Computed values

a-SiO2 with an OH site density of 4.1 sites/nm², RuO4 adsorbed on a full inhibitor layer of butyltrihydroxysilane (bound by Si(nBu)(OH)3 + H* → SiC4H11O2* + H2O; 2.8 per nm²), lateral cell area 1.45 nm², under 10 Pa of gas
functional: transition-state theory on r2SCAN+rVV10
remark: not checked against measurements; one patch of a glass that a learned potential made; the slab has a lower form; with estimated vibrations
log10 of the equilibrium fractional coverage by the intact molecule, ignoring reactions (250 °C): -7.7

bare TiN(100) slab, 1,2-ethanedithiol adsorbed, lateral cell area 1.16 nm², under 10 Pa of gas
functional: transition-state theory on optB88-vdW//r2SCAN+rVV10
remark: not checked against measurements; its electronic state is in doubt
log10 of the equilibrium fractional coverage by the intact molecule, ignoring reactions (250 °C): -2.3